Computed values

According to r2SCAN+rVV10, the zinc hafnium nitride ZnHfN<sub>2</sub> (P3m1, trigonal) has a shear modulus of 93 GPa and a Young's modulus of 243 GPa.

According to r2SCAN+D4, bismuth diselenide (C2/m, monoclinic) has a lattice thermal conductivity in its best direction at 300 K by the Boltzmann equation in r2SCAN of 2.06 W/(m K).

At the DFT-PBEsol level, melilite-type Ba<sub>2</sub>ZnGe<sub>2</sub>O<sub>7</sub> (temperature: 300) shows a lattice thermal conductivity along c at 300 K by the Boltzmann equation in PBEsol of 1.60 W/(m K).

At the r2SCAN+D4 level, Bi4Te3S3 (R3m) shows a formation energy of -0.35 eV per atom.

According to r2SCAN, of the electrons alone, at long wavelengths, the cesium gallium sulfide CsGaS<sub>3</sub> (P2<sub>1</sub>/c, monoclinic) has a birefringence of 0.224 and a refractive index of 1.924.

At the DFT-r2SCAN level, the Ba-Pt-Zn compound Ba<sub>2</sub>PtZn (R3m, rhombohedral) shows a formation energy of -0.62 eV per atom.

According to DFT-r2SCAN, the barium bismuth oxide Ba<sub>5</sub>Bi<sub>2</sub>O<sub>2</sub> (P4/mmm, tetragonal) has a bulk modulus of 38 GPa.

At the r2SCAN, from the optical spectrum level, the titanium tungsten silicide Ti<sub>2</sub>WSi<sub>2</sub> (P4/mbm, tetragonal) shows a plasma energy of the free electrons of 2.88 eV.